Simulation summary

| Crystal | Space group | Method | First-step H2 uptake by mass [%] |
|---|---|---|---|
| Zr5Sb4 | P63/mcm, #193 | r²SCAN | 0.21 |